a-InGaZnO4 model prepared by cooling at 270 K/ps, Zn atom (bonded to 4 O; 3.76 Å from the defect) at an O vacancy (charge 0; the missing O was bonded to 1 In and 2 Ga; nearest metals Ga at 1.4 Å, Ga at 1.5 Å, In at 2.3 Å, In at 3.3 Å and In at 3.7 Å)
functional: HSE06 on r2SCAN geometries
remark: such values missed their lab check; a learned potential made the glass; includes a lasting rearrangement of the glass
quadrupole coupling C_Q of ⁶⁷Zn: 24.2 MHz